Calculated properties

Formula	Space group	System	Functional	Remark	Result
MgF2(110)	-	ligand transfer F* + SiCl2(CH3)2 → Cl* + SiFCl(CH3)2, which hands Cl to a top Mg atom (originally bonded to 5 F), 1.58 nm² cell	transition-state theory on HSE06-D3(BJ)//r2SCAN+rVV10	r2SCAN+rVV10 missed its lab check on barriers	log10 r (r in s⁻¹ per free site) from the gas phase at 1 Torr, 250 °C 1.3; log10 r (r in s⁻¹ per free site) from the gas phase at 1 Torr, 350 °C 1.1; common logarithm of the elementary-step rate constant in s⁻¹ at 150 °C, referenced to the adsorbed state 0.9; common logarithm of the elementary-step rate constant in s⁻¹ at 250 °C, referenced to the adsorbed state 3.0; common logarithm of the elementary-step rate constant in s⁻¹ at 350 °C, referenced to the adsorbed state 4.4
polar orthorhombic (Pca21) HfO2 with Dy on 6.25% of the cation sites and compensating vacancies on 1.56% of the O sites	-	stress-free, one quasi-random Hf30Dy2O63 cell	r2SCAN+rVV10	-	average Z*_Born(Dy) 3.97 e; average Z*_Born(Hf) 5.17 e; average Z*_Born(O) -2.59 e
monoclinic hafnium dioxide	P2₁/c, #14	C_O–F_O pair, charge +2, spin 1/2, on the O site with 3 Hf at a mean 2.08 Å and the O site with 3 Hf at a mean 2.08 Å, about C1 symmetry, nucleus: Hf with 7 O at 2.03 to 2.23 Å, 3.14 Å from the atom with the most spin	r2SCAN on HSE06 geometries	the isotropic part lacks core polarization	isotropic hyperfine coupling constant of ¹⁷⁷Hf 28.9 MHz; ¹⁷⁷Hf dipolar HFC A_dip (A∥ = A_iso + 2A_dip) 1.89 MHz
reaction Al(acac)(CH3)* → Al(CH3)* + acac* on Al-terminated θ-CuAl2(001)	-	acac: acetylacetonate	harmonic transition-state theory on r2SCAN+rVV10//rev-vdW-DF2	the same calculation in rev-vdW-DF2 missed its lab check on barriers; the surface itself rearranges	log10(k_f/s⁻¹) at 200 °C -0.2; log10(k_f/s⁻¹) at 300 °C 2.2; log10(k_f/s⁻¹) at 400 °C 3.8; log10 of the backward rate constant in site⁻¹ s⁻¹ at 300 °C and unit coverages 5.6
an O vacancy in amorphous InGaZnO4 of low density (5.24 g/cm³)	-	168-atom sample no. 4, Fermi level at the conduction band minimum, against ½O2	HISS	a learned potential made the glass; not checked against measurements	E_f + E_m (lowest formation energy, long-range migration barrier), q = +2 5.19 eV
diamond cubic elemental silicon	-	C_Si–Zn_Si pair, charge 0, spin 1, about C3v symmetry, nucleus: Zn with 1 C at 2.08 Å and 3 Si at 2.55 to 2.56 Å, part of the defect, 2.55 Å from the atom with the most spin	DD-PBE0 on HSE06 geometries	-	C_Q(⁶⁷Zn) -31.9 MHz; Voronoi spin population of the atom 0.205 electrons
the reactant complex of the gas-phase ligand exchange CoCp(CO)2 + AlH3 → CoH(CO)2 + AlH2Cp	-	singlet	ωB97X-D3(BJ)	-	Co–C distance (bond broken in the reaction) 2.05 Å; MBO(Co–C) for the bond broken during the reaction 2.34; Al–H distance (bond broken in the reaction) 1.60 Å; MBO(Al–H) for the bond broken during the reaction 0.92; separation of the cobalt and hydrogen atoms between which the reaction forms a bond 3.30 Å; Mayer bond order for the cobalt–hydrogen bond established in the course of the reaction 0.03
the reaction Mo(OH)* + H* → Mo* + H2O* on Si-terminated Mo3Si(110)	-	-	optB88-vdW//rev-vdW-DF2	this method puts whole depositions too far uphill	ΔE of reaction with adsorbates at infinite separation 0.82 eV
an adlayer of NO on Si-terminated NbSi2(10-12)	-	1.53 nm² cell	RPBE//rev-vdW-DF2	not checked against measurements; the surface itself rearranges; at best metastable in rev-vdW-DF2; lies above a mixture of thinner and denser layers in rev-vdW-DF2	mean energy of adsorption per adsorbed species at 9.1 nm⁻² (more negative = stronger binding, zero = unbound) -1.37 eV
layered hexagonal (held flat) AlN with Y on 16.7% of the cation sites	-	clamped to the wurtzite phase's (0001) plane at -3% biaxial strain, one quasi-random Al40Y8N48 cell	HSE06 on r2SCAN+rVV10 geometries	not checked against measurements	total energy difference with respect to the wurtzite-phase film 553.9 meV per formula unit
dissociation of adsorbed AlCl₂I into AlClI* and Cl* on Al-terminated Al₃Ta(110)	-	-	harmonic transition-state theory on RPBE//rev-vdW-DF2	-	log10(k_f/s⁻¹) at 200 °C 9.2; log10(k_f/s⁻¹) at 300 °C 9.9; log10(k_f/s⁻¹) at 400 °C 10.4; log10 of the backward rate constant in site⁻¹ s⁻¹ at 300 °C and unit coverages 12.2; log10 of the reactive sticking coefficient at 300 °C 0.0
α-SnO	P4/nmm	Nb on Sn's site	HSE06	this method missed its lab check	lowest thermodynamically stable charge state 0.00 e
gaseous VCl3(OEt)	-	-	PBE0-D3(BJ)	-	d_min(V-Cl), central atom to ligand 2.141 Å; longest vanadium-chlorine distance from centre to ligand 2.155 Å; interatomic distance between the central vanadium atom and the oxygen atom of the ligand 1.707 Å; intrinsic atomic orbital partial charge on the central vanadium 1.27 e; Bader charge of the central V atom 1.96 e
an interstitial O2 molecule in amorphous In-Zn oxide (In:Zn = 1:1)	-	-	HISS	a learned potential made the glass; not checked against measurements, and a related check on crystals missed	(0/-2) transition level SD over void-adjacent sites 0.37 eV; (-1/-2) transition level SD over void-adjacent sites 0.43 eV
Al(CH₃)₃Br adsorbed on the (110) facet of Al₃Ti with Al as the terminating layer	-	-	rev-vdW-DF2	this method missed its lab check	formation energy referenced to solid Al and gas-phase HBr, CH₄ and H₂ -0.15 eV
gas-phase reaction RhF3 + SiH4 → RhHF2 + SiH3F	-	-	transition-state theory on ωB97M-V	not checked against measurements; the reactants first form a complex; oxidative addition wasn't searched; at the collision or kT/h limit	log10(k_obs/s⁻¹) under pseudo-first-order conditions, 100 Pa co-reactant, 400 °C 6.8
beta-trisilicon tetranitride	-	Si_N, on the N site with 3 Si neighbours at a mean 1.74 Å, net spin 1 μB at charge 0 and 0 μB at charge -1, in a metastable form at charge 0	HISS	one charge is never the lowest (negative U); such values missed their lab check	vertical emission energy for radiative capture of an electron by the defect in charge state 0 2.28 eV; optical ionization energy (vertical) for electron detrapping from charge -1 4.50 eV; vertical emission energy for radiative hole capture at charge state -1 2.12 eV; vertical absorption energy for exciting a valence band electron to the defect at charge 0 4.35 eV
SiO₂/Si(110) stack	-	Si atom (bonded to 3 O at 1.63 to 1.64 Å and 1 Si at 2.38 Å; 1.4 Å from the defect's centre; 5.4 Å into the amorphous SiO2 from the interface) at an O vacancy (charge 0; 4.7 Å into the amorphous SiO2 from the interface) in a stack	PBEsol ΔSCF on HSE06 geometries	atoms' shifts narrowly missed their lab check; one small model of the interface; the frozen core made Si's shifts 12% too large in test molecules	XPS binding-energy shift of Si 2p from the same atom's defect-free value -0.67 eV; initial-state term of ΔE_B(Si 2p) relative to the same atom in the defect-free model -0.24 eV; final-state component of the Si 2p CLS vs. the same atom in the defect-free cell -0.43 eV
SiFI₃(ads) → SiFI₂(ads) + I(ads) on Si-terminated tetragonal MoSi₂(112)	-	-	harmonic transition-state theory on r2SCAN+rVV10//rev-vdW-DF2	the same calculation in rev-vdW-DF2 missed its lab check on barriers; an adsorbate has partly split	log10(k_f/s⁻¹) at 200 °C 12.1; log10(k_f/s⁻¹) at 300 °C 12.1; log10(k_f/s⁻¹) at 400 °C 12.1
Ag_ad on free-standing ML 2H-WSe₂	-	-	HSE06	-	q at E_F = E_VBM + E_g/2 0.00 e; maximum stable charge state 1 e; minimum stable charge state 0.00 e
W adatom on Si-terminated W5Si3-type W5Si3(101)	-	top atoms shifted to the lowest form found in the cut's own cell	PBEsol	not checked against measurements; its lowest form is W on Si's site plus Si adatom	effective energy of formation at 300 °C with respect to the bulk stoichiometric crystal 0.46 eV
pristine (100) surface of TiN	-	MoF6 adsorbed on a full inhibitor layer of pyridine (bound by pyridine → C5H4N* + ½ H2; 4.5 per nm²), 1.78 nm² cell, gas at 10 Pa	transition-state theory on rev-vdW-DF2//r2SCAN+rVV10	not checked against measurements; each molecule is taken to wait as the bound ion; its electronic state is in doubt; the adsorbed precursor is ionized, so this holds only at about one per cell; with estimated vibrations	log10(θ) at adsorption-desorption equilibrium for the intact molecule, 400 °C, reactions ignored 0.0
dimer-to-monomer reaction (LiBr)2 → LiBr + LiBr in the vapor phase	-	-	ωB97M-V//ωB97X-D3(BJ)	not checked against measurements	bond dissociation energy at 0 K 2.03 eV
amorphous phase of In-Ga-Zn-O with 2:1:2 cation stoichiometry	-	O atom (bonded to 1 In, 1 Ga and 1 Zn at 1.84 to 2.17 Å), defect-free, quenched sample 1	LAK on r2SCAN geometries	such values missed their lab check; a learned potential made the glass	¹⁷O quadrupolar coupling constant C_Q 3.36 MHz
Ca and Si co-doped wurtzite AlN (8.33% and 8.33% of cation sites, respectively)	-	(0001) film at 0% biaxial strain, one quasi-random Al40Ca4Si4N48 cell	r2SCAN+rVV10	not checked against measurements	stiffened longitudinal acoustic velocity along c 10.50 km s⁻¹
CH₃CH(CH₃)OH* dissociation to CH₃C(CH₃)OH* and H* on the Ru(0001) surface with 1.9 preadsorbed EtCp ligands per nm²	-	1.59 nm² cell	r2SCAN+rVV10//rev-vdW-DF2	the same calculation in rev-vdW-DF2 missed its lab check on clean surfaces' barriers; the clean surface's cell may differ in width	transition-state destabilization relative to the clean surface, both energies referenced to the gas (positive = less stable) 0.43 eV
the gas-phase dissociation Ti(C5Me5)(OMe)3 → Ti(C5Me5)(OMe)2 + OCH3	-	-	PBE0-D3(BJ)//ωB97X-D3(BJ)	not checked against measurements	bond dissociation energy at 0 K 3.45 eV
α-cristobalite SiO2(101) with 4.9 single silanols per nm²	-	O atom (in Cl4HOSi2; bonded to H and Si; accepting an H bond from O, donating an H bond to O) of the adsorbed product of the step O-Si(SiCl3)Cl2* + H2O → O-Si(SiCl3)Cl(OH)* + HCl (earlier: Si2Cl6 binds at O-H and loses Cl as HCl; SiCl3 = trichlorosilyl), coverage 0.61 per nm²	r2SCAN ΔSCF on r2SCAN+rVV10 geometries	its lab check passed, but had no case like this; the product may have lower forms	O 1s core ionization energy (relative to the vacuum level of the surface with no adsorbate, calibrated using one experimental peak) 538.48 eV; O 1s core-level shift with respect to the substrate line 0.51 eV; initial-state contribution to the O 1s core-level shift relative to the substrate peak 0.42 eV; final-state (screening) contribution to the O 1s binding energy shift from the substrate line 0.09 eV
gas-phase dissociative ionization e⁻ + MeCpH → C5H5⁺ (SMILES [C]1=CC=CC1) + CH3 + 2 e⁻	-	parent molecule: 1-methylcyclopentadiene	CCSD(T)//ωB97X-D3(BJ)	a ground state's spin is unsure	thermochemical onset at 0 K 12.88 eV
gas-phase reaction BH2(nPr) → BH3 + propene	-	-	ωB97M-V	-	size of the imaginary frequency along the reaction coordinate at the transition state 133 cm^-1; length of the C-H bond being cleaved at the first-order saddle point 2.407 Å; length of the B-C bond being cleaved at the first-order saddle point 1.917 Å; forming B-H bond length in the transition state 1.195 Å
gas-phase reaction Si(OH)(OtBu)3 + NH3 → Si(NH2)(OH)(OtBu)2 + tBuOH	-	-	transition-state theory on ωB97M(2)//PBE0-D3(BJ)	not checked against measurements; the barrier from the reactants' complex may be much higher	log10(k_obs/s⁻¹) under pseudo-first-order conditions, 100 Pa co-reactant, 200 °C -13.2; log10(k_obs/s⁻¹) under pseudo-first-order conditions, 100 Pa co-reactant, 300 °C -10.6; log10(k_obs/s⁻¹) under pseudo-first-order conditions, 100 Pa co-reactant, 400 °C -8.8
amorphous SiOCN with 11% H (modelled as Si40O40N18C10H14)	-	one H2O molecule, at one cell's bottleneck, in a ring of 7 Si, 2 N and 5 O atoms, centred 1.33 Å from the nearest atom of the undisturbed glass, closest contact H to O 1.40 Å	transition-state theory on r2SCAN+rVV10	not checked against measurements; the glass is a bond-switching model; may hold only below about 10^1 Pa; for the intact gas, which may also react with the glass; uncertain by an order of magnitude or more; a real film may be far more permeable	log₁₀ gas permeability in mol·m/(m²·s·Pa), that cell, dilute limit, 25 °C -28.4